DFT results

PET-MAD-S 1.6 (machine-learned potential) gives Y4TeSSe4 [Cm] a bulk modulus K of 41 GPa.
SevenNet-l3i5 (machine-learned potential) gives BaSrCaAg3O6 [Cm] a highest phonon frequency at q = 0 for the cell used in the calculation of 515.2 cm⁻¹.
r2SCAN+rVV10 predicts that a Si substitutional on Al in Sr3TaAl2O9 [P-3m1] (1 in 6) has a ΔE_sub of -1.12 eV.
DFT-PBEsol predicts that Sc3AlSe4Te2 [C2] has an average bond length from Sc to its 6 closest atoms of 2.739 angstrom and an average bond length from Al to its 6 closest atoms of 2.644 angstrom.
MACE-MPA-0+D3(BJ) (machine-learned potential) predicts that a Cd substitutional on Ge in pyrite-type GeN2 (1 in 8) has a ΔE_sub of 0.88 eV.
vdW-DF-cx gives I substituting for Se (site 1 of 4) in TiSn2S2Se4 [Cm] (1 in 12) (remark: doubtful: it includes the strain energy of another functional's geometry) a ΔE_sub of -0.73 eV.
PBEsol+DMFT predicts that neutral interstitial Co in MgCo [Fd-3m] (24-atom cell) has a largest local d moment surviving at long times in the paramagnet of 0.640 Bohr magnetons and an instantaneous d-shell moment (maximum over sites) of 1.513 Bohr magnetons.
DFT (r2SCAN) gives the (110) surface plane of RhPtGe [F-43m] (8.1 Å film) an E_vac − E_F of 4.91 eV.
DFT-PBEsol gives a N substitutional on O in Ti2OF5 [Imm2] (1 in 4) a lattice parameter a of 5.491 angstrom, a unit-cell parameter b of 7.600 angstrom, a cell length c of 5.490 angstrom, a mean dopant-site bond length (CN = 2) of 1.758 angstrom and a ΔV/V (per-atom volumes) of 0.163 %.
HISS gives the (100) surface of WMo8 [I4/mmm] (9.4 Å film) (remark: doubtful: it includes the strain energy of another functional's geometry) a surface energy γ of 3.98 J m-2.
DFT-PBEsol gives the (100) surface plane of RhAgTe4 [P2/m] (15.4 Å film) a surface energy γ of 0.35 J m-2.
PBEsol+DMFT predicts that the (110) surface of CoPt4Ni [P4/mmm] (5.7 Å film) has a largest local d moment surviving at long times in the paramagnet of 1.737 Bohr magnetons and an instantaneous d-shell moment (maximum over sites) of 1.969 Bohr magnetons.
DFT (r2SCAN) gives a slab model of the (010) surface of Rb2AgNbS4 (about 14 Å thick) an ionization energy of 5.03 eV.
DFT (r2SCAN) predicts that Cr substituting for Au in A15 Ta3Au [Pm-3n] (1 in 8) has a ΔE_sub of -0.22 eV.
HISS gives the (110) surface plane of NbIr8 [I4/mmm] (11.6 Å film) a N(E) within ~0.2 eV of E_F of 0.742 states/eV per atom.
r2SCAN+D3(BJ)-ATM+SOC predicts that the (110) surface plane of ZnPo [F-43m] (11.1 Å film) (remark: doubtful: it includes the strain energy of another functional's geometry) has a surface energy γ of 0.34 J m-2.
DFT (LDA) gives MgZnSi2As4 [Ama2] (remark: doubtful: it includes the strain energy of another functional's geometry) a ΔH_f of -0.13 eV atom⁻¹.
DFT (r2SCAN) predicts that Pd3In [P63/mmc] has a N(E) within ~0.4 eV of E_F of 0.738 states/eV per atom.
mTASK gives an isolated sheet of ZrCl [P-3m1] (2 layers) an E_vac − E_F of 4.04 eV.
hybrid DFT (HSE06) gives Hg2MgBe2Se3Te2 [Cm] a calculated E_g of 1.22 eV.
DFT (r2SCAN) predicts that the neutral Si vacancy (site 1 of 3) in NbTi5Si6 [Immm] (24-atom cell) has an average outward movement of the atoms coordinating the defect site of -0.008 angstrom and a maximum host-atom displacement of 0.060 angstrom.
hybrid DFT (HSE06) predicts that the (010) surface plane of InAlPSb [Cc] (4.2 Å film) has a calculated E_g of 2.33 eV.
hybrid DFT (HSE06) predicts that MgYNiCu [F-43m] has a N(E) within ~0.2 eV of E_F of 0.563 states/eV per atom and an average v_F of 6.475 10⁵ m/s.
MS-B86bl gives the (100) surface of PtTe5 [Cmmm] (6.2 Å film) an E_vac − E_F of 4.77 eV.
DFT (r2SCAN) gives the neutral Si vacancy (10-fold site) in CoNi3Ge2Si2 [Amm2] (32-atom cell) a N(E) within ~0.4 eV of E_F of 0.437 states/eV per atom.
M05 predicts that CsRhS2 [C2/m] has a calculated E_g of 2.89 eV.
DFT-PBEsol gives the (001) surface plane of Y3Ge2Si2 [C2/m] (20.0 Å film) a N(E) within ~0.2 eV of E_F of 0.477 states/eV per atom.
hybrid DFT (HSE06) predicts that the (100) surface plane of In4GaAs4Sb [I-4m2] (8.6 Å film) has a calculated E_g (direct) of 1.178 eV.
DFT-PBEsol predicts that a Sn substitutional on Sb in Y2Pd6Sb3 [P31m] (1 in 9) has a N(E) within ~0.4 eV of E_F of 0.441 states/eV per atom.
DFT (LDA) gives the neutral Y vacancy (15-fold site) in Y3AlN [Cmcm] (30-atom cell, from the pure elements) (remark: doubtful: it includes the strain energy of another functional's geometry) a ΔE_f of 3.23 eV.
r2SCAN+SOC gives Nb4Ru5Ir [P-1] a ΔH_f of -0.30 eV atom⁻¹.
evGW0@r2SCAN gives SrZnOTe [P63mc] a calculated maximum gap around the Fermi energy of 3.159 eV and a calculated ε(lowest unoccupied) − ε(highest occupied) of 3.159 eV.